Within ωB97X-D3(BJ), gaseous SnCl3(OH)⁻ (doublet, anion of: trichloro(hydroxo)tin) is found to have a zero-point energy of 0.439 eV, a lowest harmonic wavenumber of 50 cm-1 and a highest harmonic wavenumber of 3870 cm-1.

RuOF* dissociation to RuO* + F* on I/Ru(0001) with 5.9 I atoms/nm² (1.02 nm² cell) was studied in rev-vdW-DF2 (remark: this method puts whole depositions too far uphill), where its reaction energy (each species adsorbed separately) equals -0.33 eV.

Ge-Ge bond cleavage in GeH(GeH3)2-GeH3 (a cluster model of germanium) by OH⁻ in aqueous solution (3 further explicit waters, etchant at 1 mol/L, direct path with no adduct) was studied in B3LYP-D4/C-PCM (remark: this method missed its lab check; ωB97M-V's barriers for Ge and SiGe are far above those from measured etch rates), where its Gibbs energy rise at 25 °C (between the two points that set ωB97M-V's barrier) equals 116.3 kJ/mol.

Within PBEsol ΔSCF on HSE06 geometries, a Hf atom (bonded to 7 O at 2.05 to 2.25 Å; 5.9 Å into the amorphous HfO2 from the interface) in a stack of HfO2 on (001)-oriented Si (remark: atoms' shifts narrowly missed their lab check; one small model of the interface; a final state kept from drawing electrons into an empty level; the frozen core made Hf's shifts 21% too large in test molecules) is found to have a core-level Hf 4f binding-energy shift (relative to the mean line inside the amorphous HfO2) of 0.07 eV, an initial-state part of the Hf 4f shift (relative to the mean line inside the amorphous HfO2) of 0.06 eV and a final-state (screening) part of the Hf 4f shift (relative to the mean line inside the amorphous HfO2) of 0.01 eV.

Within HSE06-D3//r²SCAN+rVV10, atomic Cl on H/Ge(111) with a single H bonded to each top Ge atom (coverage 0.80 per nm²) (remark: not checked against measurements; at best metastable, as a reacted form is lower in r2SCAN+rVV10; a bond of the surface opens) is found to have an adsorption energy (negative if bound) of -1.38 eV and an adsorption energy (against half a free Cl2 molecule) of -0.06 eV.

surface decomposition of Hf(CH3NCH2)* to Hf* + CH3NCH2* on the mixed Hf/N termination of HfN(100) was studied in harmonic transition-state theory on r²SCAN+rVV10//rev-vdW-DF2 (remark: the same calculation in rev-vdW-DF2 missed its lab check on barriers; the program warned about an electronic state), where its log10 of the forward rate constant in s⁻¹ (200 °C) equals -3.1, its log10 of the forward rate constant in s⁻¹ (300 °C) equals -0.3, its log10 of the forward rate constant in s⁻¹ (400 °C) equals 1.7 and its log10 of the backward rate constant in s⁻¹ (300 °C, per site at unit coverages) equals 8.1.

Within LAK on r²SCAN geometries, an O atom (bonded to 1 In, 1 Ga and 2 Zn at 1.91 to 2.21 Å) in amorphous mixed oxide of indium, gallium and zinc in the atomic proportions 1:1:2 (defect-free, quenched sample 1) (remark: such values missed their lab check; a learned potential made the glass; the sign means little, as η is near 1) is found to have a quadrupole coupling C_Q of ¹⁷O of -1.91 MHz.

An O atom (bonded to 1 Ga and 2 Zn at 1.81 to 1.97 Å) in gallium zinc oxide (amorphous, 1 Ga per 2 Zn) (defect-free, quenched sample 1) was studied in LAK on r²SCAN geometries (remark: such values missed their lab check; a learned potential made the glass; the sign means little, as η is near 1), where its quadrupole coupling C_Q of ¹⁷O equals -3.96 MHz.

Within r²SCAN+rVV10 on rescaled r²SCAN geometries, Ar trapped at a vacancy of Cu in CuAl2 (space group I4/mcm) (Ar next to 11 Al and 3 Cu, one Al atom moved from its own site to a site of Cu) (remark: not checked against measurements; the small cell strains the interstitial, raising its energy) is found to have a binding energy of interstitial Ar to the vacancy (positive if they attract, without zero-point energy) of 1.74 eV and a binding energy of interstitial Ar to the vacancy (positive if they attract, with zero-point energy from r2SCAN) of 1.74 eV.

Within harmonic transition-state theory on r²SCAN+rVV10//rev-vdW-DF2, the fragmentation of adsorbed C2H5 into CH3 and CH2 adspecies on Al-terminated Al3Ti(110) (remark: the same calculation in rev-vdW-DF2 missed its lab check on barriers) is found to have a log10 of the forward rate constant in s⁻¹ (200 °C) of -3.5, a log10 of the forward rate constant in s⁻¹ (300 °C) of -0.6, a log10 of the forward rate constant in s⁻¹ (400 °C) of 1.4 and a log10 of the backward rate constant in s⁻¹ (300 °C, per site at unit coverages) of -1.2.

the gas-phase dissociative electron attachment e⁻ + Cu(acac)(PF3) → Cu(PF3)⁻ + acac (acac: acetylacetonato) was studied in B2GP-PLYP-D3(BJ)//ωB97X-D3(BJ) (remark: not checked against measurements), where its thermochemical threshold energy at 0 K equals 3.47 eV.

Within ωB97M-V//ωB97X-D3(BJ), the gas-phase dissociative ionization e⁻ + TaCl2(OMe) → TaCl(OMe) + Cl⁺ + 2 e⁻ (remark: not checked against measurements; spin-contaminated; a ground state's spin is unsure) is found to have a thermochemical threshold energy at 0 K of 17.69 eV.